- Al1 C2 W1 (P3m1), B$_\text{C}$ defect (next to 1 Al and 3 W), 1 in 18: rMS-RPBEl D(E) averaged from about 0.4 eV below to about 0.4 eV above E$_{F}$ 0.347 states/eV per atom
- rock-salt InSe, Lu$_\text{In}$ defect, 1 in 16: r2SCAN D(E) averaged from about 0.4 eV below to about 0.4 eV above E$_{F}$ 0.400 states/eV per atom
- H3 Pu1 (P$\bar{3}$m1): PBEsol+SOC D(E) averaged from about 0.4 eV below to about 0.4 eV above E$_{F}$ 1.046 states/eV per atom, largest single-site spin moment (m$_{max}$) 4.370 Bohr magnetons, maximum magnitude of the site-projected orbital moment 2.589 Bohr magnetons
- Ca4 In2 O1 (I4$_{1}$/amd): LDA D(E) averaged from about 0.4 eV below to about 0.4 eV above E$_{F}$ 0.356 states/eV per atom
- AgAl (P63/m): r2SCAN (remark: doubtful) D(E) averaged from about 0.4 eV below to about 0.4 eV above E$_{F}$ 0.179 states/eV per atom
- Ag3 Al4 Ga1 La2 (P$\bar{4}$m2): r2SCAN+SOC D(E) averaged from about 0.4 eV below to about 0.4 eV above E$_{F}$ 0.434 states/eV per atom
- Au1 Ti2 V1 (P4/mmm), Pt$_\text{Au}$ defect, 1 in 8: r2SCAN D(E) averaged from about 0.4 eV below to about 0.4 eV above E$_{F}$ 1.088 states/eV per atom
- AuCu3 (P63/mmc): HSEsol D(E) averaged from about 0.4 eV below to about 0.4 eV above E$_{F}$ 0.253 states/eV per atom
- Ga6 Pu1 (P4/nbm), Pb$_\text{Ga}$ defect (5-fold site), 1 in 24: HSE06 (remark: not the ground state) D(E) averaged from about 0.4 eV below to about 0.4 eV above E$_{F}$ 0.213 states/eV per atom, spin polarization near the Fermi level 13.63 %, M$_{tot}$ per cell 20.24 Bohr magnetons, largest single-site spin moment (m$_{max}$) 4.880 Bohr magnetons
- Al3 Ni1 Y1 (Pnma): LDA D(E) averaged from about 0.4 eV below to about 0.4 eV above E$_{F}$ 0.453 states/eV per atom
- TaIrSi (Pnma), Pb substituting for Ir, 1 in 8: LDA D(E) averaged from about 0.4 eV below to about 0.4 eV above E$_{F}$ 0.448 states/eV per atom
- Ca2 Ni12 P7 (P$\bar{6}$), S$_\text{P}$ defect (9-fold site), 1 in 14: PBEsol (remark: doubtful: the average over energy may be far from the value at the Fermi level itself, and can even change the other way) D(E) averaged from about 0.4 eV below to about 0.4 eV above E$_{F}$ 0.550 states/eV per atom